transition-state theory on optB88-vdW//r²SCAN+rVV10 run on amorphous SiO2 with 4.1 OH/nm², tricarbonyl(trimethylenemethane)ruthenium adsorbed on a full inhibitor layer of (tert-butyl)(dimethylamino)dimethylsilane (bound by SiMe2(tBu)(NMe2) + H* → SiC6H15* + C2H7N; 2.1 per nm²), 1.45 nm² supercell (remark: not checked against measurements; one patch of a glass that a learned potential made; the slab has a lower form; with estimated vibrations) finished: E_a(molecular desorption, 250 °C) in the Arrhenius rate law = 0.79 eV, log10 of the rate coefficient for molecular desorption in s⁻¹ at 150 °C = 8.1, log10 of the rate coefficient for molecular desorption in s⁻¹ at 250 °C = 9.9, log10 of the rate coefficient for molecular desorption in s⁻¹ at 350 °C = 11.1